Task: estimate the r2SCAN meta-GGA result for LaCu2Si2 (I4/mmm).
Answer: phonon-limited resistivity at 300 K along the best direction in r2SCAN, with any correction for spin-orbit coupling 12.30 μΩ cm

Q: What does r2SCAN meta-GGA give for orthorhombic Ti4CuO2 (Cmcm, no. 63)?
A: The phonon-limited resistivity at 300 K along the best direction in r2SCAN, with any correction for spin-orbit coupling is 56.56 μΩ cm.

Q: What does r2SCAN meta-GGA give for tetragonal Cu8Be (I4/mmm, no. 139) (spin-orbit: if heavy)?
A: The phonon-limited resistivity at 300 K along the best direction in r2SCAN, with any correction for spin-orbit coupling is 3.10 μΩ cm, the ratio of the highest to the lowest resistivity by direction in r2SCAN, with any correction for spin-orbit coupling is 1.01, the phonon-limited resistivity at 77 K by Ziman's formula in r2SCAN, with any correction for spin-orbit coupling is 0.43 μΩ cm, the rise of the phonon-limited resistivity with temperature at 300 K is 0.382 % per K, the Drude lifetime of the electrons at 300 K in r2SCAN, with any correction for spin-orbit coupling is 24.2 fs and the plasma energy in r2SCAN, with any correction for spin-orbit coupling is 8.06 eV.

Q: What does r2SCAN meta-GGA give for rhombohedral Sc5Ti3N8 (R-3m, no. 166)?
A: The phonon-limited resistivity at 300 K along the best direction in r2SCAN, with any correction for spin-orbit coupling is 15.57 μΩ cm and the product of density and phonon-limited resistivity at 300 K is 75.3 μΩ cm g/cm³.

Task: estimate the r2SCAN meta-GGA result for tetragonal Mg4NiIn (P4/mmm, no. 123) (spin-orbit: if heavy).
Answer: phonon-limited resistivity at 300 K along the best direction in r2SCAN, with any correction for spin-orbit coupling 6.64 μΩ cm, ratio of the highest to the lowest resistivity by direction in r2SCAN, with any correction for spin-orbit coupling 1.31, phonon-limited resistivity at 77 K by Ziman's formula in r2SCAN, with any correction for spin-orbit coupling 1.31 μΩ cm, rise of the phonon-limited resistivity with temperature at 300 K in r2SCAN, with any correction for spin-orbit coupling 0.356 % per K, Drude lifetime of the electrons at 300 K in r2SCAN, with any correction for spin-orbit coupling 15.1 fs and plasma energy in r2SCAN, with any correction for spin-orbit coupling 6.70 eV

Task: estimate the r2SCAN meta-GGA result for monoclinic Sc5O7 (C2/m, no. 12).
Answer: phonon-limited resistivity at 300 K along the best direction in r2SCAN, with any correction for spin-orbit coupling 27.27 μΩ cm

Q: What does r2SCAN meta-GGA give for hexagonal NbB2 (spin-orbit: if heavy)?
A: The phonon-limited resistivity at 300 K along the best direction in r2SCAN, with any correction for spin-orbit coupling is 9.86 μΩ cm, the ratio of the highest to the lowest resistivity by direction in r2SCAN, with any correction for spin-orbit coupling is 1.01, the phonon-limited resistivity at 77 K by Ziman's formula in r2SCAN, with any correction for spin-orbit coupling is 0.95 μΩ cm, the rise of the phonon-limited resistivity with temperature at 300 K is 0.437 % per K, the Drude lifetime of the electrons at 300 K in r2SCAN, with any correction for spin-orbit coupling is 6.6 fs and the plasma energy in r2SCAN, with any correction for spin-orbit coupling is 8.66 eV.

Q: What does r2SCAN meta-GGA give for hexagonal Sc3SeS2 (P63mc, no. 186) (spin-orbit: if heavy)?
A: The phonon-limited resistivity at 300 K along the best direction in r2SCAN, with any correction for spin-orbit coupling is 46.83 μΩ cm, the ratio of the highest to the lowest resistivity by direction in r2SCAN, with any correction for spin-orbit coupling is 1.16, the phonon-limited resistivity at 77 K by Ziman's formula in r2SCAN, with any correction for spin-orbit coupling is 7.01 μΩ cm, the rise of the phonon-limited resistivity with temperature at 300 K in r2SCAN, with any correction for spin-orbit coupling is 0.372 % per K, the Drude lifetime of the electrons at 300 K in r2SCAN, with any correction for spin-orbit coupling is 6.8 fs and the plasma energy in r2SCAN, with any correction for spin-orbit coupling is 3.74 eV.